Simulation summary

## ordered Sn₀.₅Ge₀.₅O₂ [Pnc2], +1.5% biaxial strain in the (001) plane
r²SCAN results
strain energy: 5.521 meV/atom
mean in-plane stress σ∥ (positive = tensile): 5.931 GPa